Computed values

AgCuAl2Te4 (I-4) was studied in Boltzmann equation in r²SCAN+rVV10, where its share of the lattice thermal conductivity that is tunnelling between modes at 300 K by the Boltzmann equation in r2SCAN equals 2.00 %, its ratio of the lattice thermal conductivity in r2SCAN with dispersion forces at 300 K in the best direction to that in the worst equals 1.23, its lattice thermal conductivity in r2SCAN with dispersion forces at 300 K in the worst direction equals 3.40 W/(m K), its mean width of the phonons, as a share of their frequency, in r2SCAN with dispersion forces at 300 K equals 1.6 % and its mean lattice thermal conductivity at 300 K by the Boltzmann equation in r2SCAN equals 3.92 W/(m K).